{"compound": "cubic ZrC", "space_group": "Fm-3m", "system": "vacancy-assisted Cd migration, on C's site, paired with a vacancy of C, rich limits set by the pure elements or spontaneous vacancies, ignoring other compounds", "method": "optB86b-vdW on r²SCAN geometries", "remark": "the same calculation in r2SCAN missed its lab check; diffusion in real samples may be far faster", "Zr-rich activation energy for diffusion via equilibrium vacancies [eV]": 3.24, "C-rich activation energy for diffusion via equilibrium vacancies [eV]": 4.43}
{"compound": "MgF2 (110) surface", "system": "ligand transfer F* + SiCl4 → Cl* + SiFCl3, which hands Cl to a top Mg atom (originally bonded to 5 F), 1.58 nm² cell", "method": "rev-vdW-DF2//r²SCAN+rVV10", "remark": "not checked against measurements; the ligand ends on another atom", "energy of reaction between the separated reactants and the separated products [eV]": -0.06, "energy of the desorbed gaseous product relative to its adsorbed state [eV]": 0.07}
{"compound": "a single Hf adatom at an A step (with a square microfacet) of Rh(111)", "method": "DFT (PBEsol)", "remark": "the same calculation in r2SCAN+rVV10 missed its lab check on barriers", "terrace hopping barrier, upper terrace [eV]": 0.319, "hop barrier for an adatom attached at the step's foot, moving along the step [eV]": 0.451, "hopping barrier for interlayer transport down the step, measured from the upper-edge site [eV]": 0.998, "ES barrier for descent by hopping, E_saddle(step) − E_saddle(terrace) [eV]": 0.985, "step-edge exchange barrier for downward transport, referenced to the adatom at the upper edge [eV]": 0.412, "Ehrlich–Schwoebel barrier for exchange (step-descent saddle energy minus terrace saddle energy) [eV]": 0.399}
{"compound": "gaseous LaI2(OH)", "system": "name: hydroxodiiodolanthanum", "method": "G0W0@ωB97X-D3(BJ)//ωB97X-D3(BJ)", "remark": "not checked against measurements", "electron binding energy of occupied level 7, numbered downward from the highest with degenerate levels taken together [eV]": 20.0, "electron binding energy of occupied level 8, numbered downward from the highest with degenerate levels taken together [eV]": 26.2, "electron binding energy of occupied level 9, numbered downward from the highest with degenerate levels taken together [eV]": 26.8, "electron binding energy of occupied level 10, numbered downward from the highest with degenerate levels taken together [eV]": 30.6}
{"compound": "C", "space_group": "Fd-3m", "system": "Si on C's site next to interstitial C, charge +1, C1 but nearly Cs symmetry, local vibrational mode: the highest of 3, mainly a stretch of C-C", "method": "HSE06 at r²SCAN's lattice", "harm. freq. [1/cm]": 1896}
{"compound": "β-Si3N4(0001) with 6.0 NH2 and 6.0 NH per nm², then modified (added HF: 1.3 per nm²)", "system": "recoil ejection of NH3 from the surface, kick along the outward normal to the group NH3 as a whole, which has no covalent bonds to the surface and whose N lies 0.64 Å below the highest atom, 1.50 nm² cell at 0 K", "method": "r²SCAN+rVV10 on r²SCAN geometries", "remark": "not checked against measurements", "energy required to fully detach neutral NH3 without re-optimisation of either fragment [eV]": 0.54}
{"compound": "substitutional Ti on the Ru site at the Σ5(210)[001] symmetric tilt grain boundary of CsCl-type RuAl", "system": "0.84 solute atoms per nm²", "method": "RPBE", "remark": "not checked against measurements", "segregation energy at the most favorable site relative to the corresponding bulk RuAl site, negative if segregating [eV]": -1.78}
{"compound": "A-La2O3", "system": "Co interstitial migration, path: the lowest for long-range travel within one plane, charge +1", "method": "HSE06 hybrid DFT", "remark": "not checked against measurements", "diffusion barrier [eV]": 1.02, "pressure derivative of the migration barrier, dE_m/dP [Å³]": 14.4}
{"compound": "clean TiN(100) surface", "system": "one impact of a neutral 25 eV Cl atom, incident along the normal, on a line that passes 1.08 Å from N at the top and 1.12 Å from Ti 0.2 Å below the top, slab at 0 K", "method": "r²SCAN molecular dynamics", "remark": "not checked against measurements; the total energy wasn't well conserved; one trajectory, not a mean", "energy along the normal that the reflected Cl lacks to escape [eV]": 1.29, "lateral kinetic energy of the reflected Cl (as it comes clear) [eV]": 1.12}
{"compound": "Si(001)/SiO2/HfO2 stack", "system": "Si atom (bonded to 1 P at 2.31 Å and 3 Si at 2.35 to 2.37 Å; bonded to the added P; 1.8 Å into the Si from the Si/SiO2 interface at the channel's lower face) at a Si dangling bond (backed by two Si and one O) with P in place of the Si (charge 0; 0.4 Å into the Si from the Si/SiO2 interface at the channel's lower face) in a stack", "method": "HSE06 hybrid DFT", "remark": "one small model of the interface", "ground-state intrinsic atomic orbital (IAO) charge on the silicon atom [e]": -0.02}
{"compound": "orthorhombic TiSi", "space_group": "Pnma", "system": "vacancy-assisted Ag migration, on Ti's site, paired with a vacancy of Ti, axes b < c < a, rich limits set by the pure elements or spontaneous vacancies, ignoring other compounds", "method": "RPBE on r²SCAN geometries", "remark": "the same calculation in r2SCAN missed its lab check; diffusion in real samples may be far faster", "Ti-rich activation energy for diffusion via equilibrium vacancies [eV]": 5.78, "Si-rich activation energy for diffusion via equilibrium vacancies [eV]": 4.31}
{"compound": "organosilicate glass (SiCOH) with 25% of the bridging O atoms replaced by CH2 (Si32C16O48H32 supercell)", "system": "one NH3 molecule, at one cell's bottleneck, in a ring of 10 Si, 3 C and 7 O atoms, centred 2.07 Å from the nearest atom of the undisturbed glass, closest contact H to O 1.94 Å, at the transition state", "method": "r²SCAN+rVV10", "remark": "the glass is a bond-switching model", "highest harmonic eigenfrequency of the guest with the glass immobilised [1/cm]": 3590, "harmonic vibrational frequency of the guest's 2nd highest mode with the glass atoms frozen [1/cm]": 3590, "3rd highest harmonic frequency of the guest (host atoms fixed) [1/cm]": 3470, "ω_harm of the guest (4th highest mode, fixed host) [1/cm]": 1650, "ω_harm of the guest (5th highest mode, fixed host) [1/cm]": 1650, "ω_harm of the guest (6th highest mode, fixed host) [1/cm]": 1110}
{"compound": "amorphous Ta3N5", "system": "one H2 molecule, at one cell's lowest site, centred 2.58 Å from the nearest atom of the undisturbed glass, closest contact H to N 2.45 Å", "method": "rev-vdW-DF2 on r²SCAN+rVV10 geometries", "remark": "not checked against measurements; a learned potential made the glass; for the intact gas, which may also react with the glass", "incorporation energy relative to the isolated gas species (negative if bound) [eV]": 0.15}
{"compound": "B1 MgO", "system": "Hf_Mg, net spin 1 μB at charge +1 and 2 μB at charge 0", "method": "r²SCAN + one-dimensional multiphonon theory with HSE06 coupling", "remark": "a real capture probably passes through an excited state; from an extrapolated curve; other routes probably dominate; such values missed their lab check badly, and real capture can be far faster", "electron capture cross section by direct multiphonon emission at 300 K for the defect in charge state +1 [cm²]": 1.3e-20}
{"compound": "HfZrO4", "space_group": "Pc", "system": "V_O–Sc_Hf center, polar orthorhombic phase, Hf and Zr in alternate (001) planes, charge +2, spin 1/2, on the O site with 2 Hf and 1 Zr at a mean 2.11 Å, about C1 symmetry, nucleus: O with 2 Zr at 2.17 to 2.27 Å and 1 Sc at 2.24 Å, with the most spin", "method": "r²SCAN on HSE06 geometries", "remark": "in a test radical the isotropic part was over 25% off the all-electron value", "isotropic hyperfine interaction with the oxygen-17 nucleus [MHz]": -88.2, "¹⁷O anisotropic HFCC A_aniso (A∥ = A_iso + 2A_aniso) [MHz]": -109}
{"compound": "pre-reactive complex of the abstraction Ga(C2H5)3 + CF3 → Ga(C2H4)(C2H5)2 + CHF3 in the gas phase", "system": "doublet", "method": "ωB97X-D3(BJ)", "length of the C–H bond that is cleaved in the reaction [Å]": 1.10, "C-H Mayer bond order (bond broken by the reaction)": 0.97, "r(C–H) for the bond made in the reaction [Å]": 3.21, "C–H Mayer BO (bond made in the reaction)": 0.00}
{"compound": "4H-SiC", "system": "vanadium substituting for Si neighboring S substituting for C, 4H polytype, charge 0, spin 3/2, on the quasi-cubic site of C and the quasi-cubic site of Si, about Cs symmetry, nucleus: Si with 4 C at 1.81 to 1.91 Å, 3.2 Å from the atom with the most spin, mean of 2 alike", "method": "HSE06 hybrid DFT", "remark": "the isotropic part lacks core polarization", "²⁹Si isotropic hyperfine coupling constant [MHz]": -19.5, "anisotropic HF interaction constant b for ²⁹Si (defined by A∥ = a + 2b) [MHz]": -0.58}
{"compound": "reaction Ni(acac)2(g) + 4/3 Al(CH3)3(g) → Ni(s) + 4/3 Al(acac)(CH3)2(g) + 2/3 CH3C(CH2)OH(g) + 7/6 C2H4(g) + 1/3 CO2(g)", "system": "acac: acetylacetonate", "method": "optB88-vdW//rev-vdW-DF2", "remark": "this method missed its lab check, putting depositions too far uphill", "electronic energy of reaction [eV]": -1.94, "reaction Gibbs energy at 200 °C with all gaseous species at partial pressures of 1 bar [eV]": -2.71, "reaction Gibbs energy at 300 °C with all gaseous species at partial pressures of 1 bar [eV]": -2.86, "reaction Gibbs energy at 400 °C with all gaseous species at partial pressures of 1 bar [eV]": -3.01}
{"compound": "a-In–Ga–Zn–O with cation ratio In:Ga:Zn = 4:1:1", "system": "Zn atom (bonded to 5 O; 3.77 Å from the defect) at an O vacancy with one H 2.6 Å away (charge -1; as H on metal; the missing O was bonded to 3 In and 1 Zn; the metals nearest to the vacant site are Ga at 1.7 Å, In at 1.7 Å, In at 2.5 Å, In at 2.9 Å and Zn at 3.2 Å)", "method": "HSE06 on r²SCAN geometries", "remark": "such values missed their lab check; a learned potential made the glass; metals trap two of the electrons, and in HSE06 such forms are almost never as stable as charge +1", "nuclear quadrupole coupling constant C_Q of ⁶⁷Zn [MHz]": 14.9}
{"compound": "hydroxylated (0001) surface of wurtzite ZnO with 5.6 bridging OH groups per nm²", "system": "band of the Zn-O stretch of OH bonded to Hf and Zn (mixed with the Zn-O stretch of O bonded to Hf and Zn; one mode per cell) at the reacting site after the step O-H* + HfCl4 → O-HfCl3* + HCl, 1.1 nm² cell", "method": "rev-vdW-DF2", "remark": "the slab has an unscreened polarization field; the product may have lower forms", "mean length of the bonds involved in the stretch [Å]": 1.982}
{"compound": "rhombohedral ZnInGaO4", "space_group": "R3m", "system": "Ca_Ga, in the growth that favours it most, with chemical potentials relative to the elements of -5.47 eV for Ca and -3.76 eV for Ga", "method": "r²SCAN with HSE06 band edges", "remark": "not converged with the cell's size; not checked against measurements", "E_f(q = +1, E_F = E_VBM) [eV]": 2.46}
{"compound": "CH2OH adsorbed on Mo(321) already carrying 10.8 F adatoms per square nanometre", "system": "1.11 nm² cell", "method": "r²SCAN+rVV10//rev-vdW-DF2", "remark": "the same calculation in rev-vdW-DF2 missed its lab check on clean surfaces", "formation energy relative to CH4(g), H2O(g) and H2(g) [eV]": 1.49, "adsorption energy penalty vs. the clean surface (positive = weaker binding) [eV]": 1.25}
{"compound": "F-43m phase of AlSb with Ge-for-Al substitution at 6.25% of the Al positions (doping level 1.1×10²¹ cm⁻³)", "system": "periodic array of neutral dopants, at the undoped r2SCAN+rVV10 lattice, no spin-orbit coupling", "method": "HSE06 on r²SCAN geometries", "remark": "not checked against measurements; its carriers are neither clearly free nor bound", "position of the L conduction-band minimum relative to E_c before doping [eV]": 0.191, "CBM-referenced Gamma-valley energy of the dopant-free host [eV]": 0.524}
{"compound": "the aqueous cleavage of the Ge-Ge bond of Ge(GeH3)3-GeH3 (a cluster model of germanium) by OH⁻ with N(CH3)4⁺", "system": "3 further explicit waters, etchant at 1 mol/L, its parts already together, direct path with no adduct", "method": "ωB97M-V/SMD//B3LYP-D4", "remark": "this method missed its lab check; the change with temperature is unreliable; ωB97M-V's barriers for Ge and SiGe are far above those from measured etch rates", "Δ‡G at 80 °C (greatest increase from the reactants or any preceding local minimum) [kJ/mol]": 120.9, "log10 of the pseudo-first-order Eyring rate constant per bond in s⁻¹ at 80 °C and 1 mol/L preassociated etchant": -5.0}
{"compound": "(111) face of bare iridium", "system": "ordered monolayer of the thiol C7H8S (R-SH → RS* + ½ H2, R = benzyl), 5.24 molecules per nm², 2 per cell", "method": "r²SCAN+rVV10 on rev-vdW-DF2 geometries", "remark": "not checked against measurements", "work function of the bare surface [eV]": 5.64}
{"compound": "orthorhombic Ni2Si", "space_group": "Pnma", "system": "S interstitial migration, in the slowest direction, along [001]", "method": "r²SCAN + harmonic transition-state theory", "remark": "not checked against measurements; the small cell strains the interstitial, raising its energy; the small cell strains the saddle, raising its energy; an unconverged hop may be higher; most of the impurity would be trapped at vacancies, so a measured diffusivity would be lower", "log₁₀[D(100 °C)/(m² s⁻¹)]": -14.3, "log₁₀[D(400 °C)/(m² s⁻¹)]": -11.0, "log₁₀[D(800 °C)/(m² s⁻¹)]": -9.6, "diffusion activation energy Q (from the slope of the Arrhenius plot at 400 °C) [eV]": 0.52, "log10 of the diffusion pre-exponential factor D_0 (m²/s) at 400 °C": -7.1}
{"compound": "reaction CNH2* → NH2* + C* on theta-CuAl2(101) with mixed Al/Cu termination", "method": "harmonic transition-state theory on r²SCAN+rVV10//rev-vdW-DF2", "remark": "the same calculation in rev-vdW-DF2 missed its lab check on barriers", "log10 k_f(200 °C) in s⁻¹": 6.0, "log10 k_f(300 °C) in s⁻¹": 7.4, "log10 k_f(400 °C) in s⁻¹": 8.4}
{"compound": "reaction Si2H6* → 2 SiH3* on Si-terminated tetragonal WSi2(112) precovered with 4.0 N(CH3)2 per nm²", "system": "1.24 nm² cell", "method": "r²SCAN+rVV10//rev-vdW-DF2", "remark": "the same calculation in rev-vdW-DF2 missed its lab check on clean surfaces' barriers; DFT didn't follow the whole path", "barrier height from the adsorbed reactant to the transition state [eV]": 1.12, "E_a,rev (from separately adsorbed products) [eV]": 1.86, "energy of the activated complex relative to the reactant in the gas phase [eV]": 0.76, "change in transition-state energy from the clean surface, with both energies relative to the gas [eV]": 0.65}
{"compound": "reaction Ru(CH2CHCHCH2)(PhEt)* → Ru(CH2CHCCH2)(PhEt)* + H* on Ru(10-15) precovered with 1.2 PhEt per nm²", "system": "1.69 nm² cell, PhEt: ethylbenzene", "method": "rev-vdW-DF2", "remark": "this method missed its lab check on clean surfaces' barriers; an adsorbate's ring lies on the surface, and has nearly left its metal", "barrier height from the adsorbed reactant to the transition state [eV]": 0.68}
{"compound": "SiH4 adsorbed at 1.3 iPr-amd nm⁻² precoverage on the Si-terminated CoSi2(111) surface", "system": "1.49 nm² cell, iPr-amd: N,N'-diisopropylacetamidinate", "method": "r²SCAN+rVV10//rev-vdW-DF2", "remark": "the same calculation in rev-vdW-DF2 missed its lab check on clean surfaces; the clean surface's cell may differ in width", "adsorption energy penalty vs. the clean surface (positive = weaker binding) [eV]": -0.03}
{"compound": "zircon-type ZrSiO4", "system": "Y_Zr–La_Zr center, charge 0, spin 1, about C1 symmetry, nucleus: Zr with 8 O at 2.05 to 2.30 Å, 2.12 Å from the atom with the most spin", "method": "HSE06 hybrid DFT", "remark": "the defect's images may have set the spin's place", "⁹¹Zr quadrupole coupling constant C_Q [MHz]": -22.9, "quadrupolar asymmetry parameter η_Q": 0.70, "∫(ρ↑ − ρ↓) dV over the atom's Voronoi cell [electrons]": -0.013, "s-orbital spin population in the atom's PAW sphere [electrons]": -0.002, "net p-electron spin within the atom's projector augmented-wave sphere [electrons]": -0.001, "N_d↑ − N_d↓ in the atom's PAW sphere [electrons]": -0.010}
{"compound": "aqueous speciation reaction [NbO(H3SiO4)(OH)2(H2O)2] + H4SiO4 = [NbO(H3SiO4)2(OH)(H2O)2] + H2O", "system": "ligand, in any protonation state: silicate", "method": "ωB97M-V/SMD//B3LYP-D4 with no outer waters", "remark": "not checked against measurements, and ωB97M-V/SMD's mean absolute error on binding constants is 9.3 log units", "log K at 25 °C": 1.9, "ΔG°_rxn(25 °C) [kJ/mol]": -10.6}